[r2SCAN+rVV10] P42/nmc tetragonal ZrO2, Pr on 12.5% of cation sites, compensating O vacancies on 3.12% of O sites, zero pressure, one Zr28Pr4O62 SQS: mean Born effective charge of Pr = 4.19 e, mean Born effective charge of Zr = 5.40 e, mean Born effective charge of O = -2.71 e